Computed values

## gas-phase dissociative electron attachment e⁻ + Ta(NtBu)(NMe2)2 → Ta(NtBu)(NMe2)⁻ + NMe2
B2GP-PLYP-D3(BJ)//ωB97X-D3(BJ) results
remark: not checked against measurements
thermochemical threshold energy at 0 K: 3.48 eV

## F⁺ fragment ion production via e⁻ + CFCl2 → CCl2 + F⁺ + 2e⁻ in the gas phase
B2GP-PLYP-D3(BJ)//ωB97X-D3(BJ) results
remark: not checked against measurements
thermochemical threshold energy at 0 K: 21.56 eV

## gas-phase dissociative ionization e⁻ + RhMeF → RhMe + F⁺ + 2 e⁻
PBE0-D3(BJ)//ωB97X-D3(BJ) results
remark: not checked against measurements; a ground state's spin is unsure
thermochemical threshold energy at 0 K: 21.15 eV

## gas-phase ion-pair formation e⁻ + MoCp2F2 → MoCp2F⁺ + F⁻ + e⁻
B2GP-PLYP-D3(BJ)//ωB97X-D3(BJ) results
remark: not checked against measurements
thermochemical threshold energy at 0 K: 6.61 eV

## F⁺ fragment ion production via e⁻ + SeF4 → SeF3 + F⁺ + 2e⁻ in the gas phase
B2GP-PLYP-D3(BJ)//ωB97X-D3(BJ) results
remark: not checked against measurements
thermochemical threshold energy at 0 K: 21.16 eV

## the gas-phase dissociative electron attachment e⁻ + CrOF3 → CrOF2 + F⁻
PBE0-D3(BJ)//ωB97X-D3(BJ) results
remark: not checked against measurements
thermochemical threshold energy at 0 K: 0.20 eV

## gas-phase dissociative electron attachment e⁻ + GeMeF2 → GeMeF⁻ + F
CCSD(T)//ωB97X-D3(BJ) results
remark: not checked against measurements
thermochemical threshold energy at 0 K: 3.24 eV

## gas-phase reaction e + MoCl2(NH2) → NH2⁺ + MoCl2 + 2e
B2GP-PLYP-D3(BJ)//ωB97X-D3(BJ) results
remark: not checked against measurements
thermochemical threshold energy at 0 K: 14.79 eV